Calculated properties

Crystal  Space group  System  Method  Remark  Result
10-cation-layer free-standing (110) slab of NaCl-type MgO (Fm-3m)  -  2×2 cell, with 5 HF taken up on each face per 50 Å² cell  one-shot HSE06 on r2SCAN+rVV10 orbitals and geometries  not checked against measurements; some molecules are loosely bound and turn easily; sensitive to the arrangement of H  change in ionisation energy from the bare film (from the bulk band edge, mean of both faces) 2.08 eV
otherwise bare Al0.25Ga0.75N(10-10)  -  reaction Mg(C5H5)2(g) + NH2* → NH(MgC5H5)* + C5H6(g) (exchange with a surface group; the two bonds swap partners) at a surface Ga atom, a neighbouring N bears H, 1.29 nm² cell  ωB97M-V//r2SCAN+rVV10  not checked against measurements; one random arrangement of the alloy  reaction energy (from the separated reactants to the separated products) -1.86 eV; reaction energy (from the separated reactants to the adsorbed products, before desorption) -2.57 eV; desorption energy of the gaseous product 0.71 eV
interstitial O2 in amorphous InGaZnO_x (In:Ga:Zn = 1:1:4)  -  -  DD-PBE0  a learned potential made the glass; not checked against measurements, and a related check on crystals missed  standard deviation over sites beside voids of the transition level (0/-2) 0.13 eV; standard deviation over sites beside voids of the transition level (0/-1) 0.16 eV; standard deviation over sites beside voids of the transition level (-1/-2) 0.25 eV
single hydrogen atom at an oxygen vacancy site in amorphous In-Ga-Zn oxide, cation ratio In:Ga:Zn = 3:1:2  -  mean over sites  DFT-r2SCAN  a learned potential made the glass; not checked against measurements; in r2SCAN it would probably ionise first at some sites  lowest single-hop barrier (charge +1, from H on metal to a hydroxyl) 1.24 eV; lowest single-hop barrier (charge +1, H moves among the metals) 1.56 eV
neutral Ne atom interacting with a neutral S atom in vacuum  -  lowest electronic state found, relative to the separate atoms  scalar-relativistic CCSD(T)  not checked against measurements  interaction energy (0.35 Å apart) 1056.1 eV; interaction energy (0.4 Å apart) 768.4 eV; interaction energy (0.45 Å apart) 581.9 eV; interaction energy (0.5 Å apart) 453.8 eV; interaction energy (0.6 Å apart) 264.4 eV; interaction energy (0.7 Å apart) 150.0 eV
bixbyite In2O3  Ia-3  copper on the indium site, charge -1, spin 1/2, on the In site with 6 O at a mean 2.19 Å, about C2 symmetry, nucleus: Cu with 4 O at 1.99 to 2.17 Å, part of the defect and with the most spin  DD-PBE0 on HSE06 geometries  transition-metal guests' couplings missed their lab check; much of the isotropic part may be the PAW potential's error; the orbital term is left out, and may be large  isotropic ⁶³Cu hyperfine coupling a -305 MHz
one Cu atom on substrate-free monolayer 1H-WS2 with one vacant W site  -  -  HSE06+rVV10 on r2SCAN+rVV10 geometries  not checked against measurements; leaving the opening costs more  barrier to pass through the sheet from where it lands 0.06 eV
Nb(110) with a terrace F coverage of 0.8 nm⁻²  -  etch step *NbO + *F → NbOF(g) (the Nb is an adatom, and takes F from the terrace), 1.23 nm² cell  r2SCAN+rVV10  not checked against measurements  activation barrier 0.81 eV; reverse barrier (from the adsorbed products) 0.54 eV